compound & symmetry & case & theory & formation energy [eV] \\
\hline
GeSiN$_2$O & #25 & neutral Ge-site vacancy, 40-atom cell, chemical potentials of the pure elements & DFT (r2SCAN) & 9.73 \\